First-principles data

spinel magnesium scandium sulfide, F_S; r²SCAN with HSE06 band edges; transition level above valence band (+1/0) 2.59 eV; transition level below conduction band (+1/0) 0.04 eV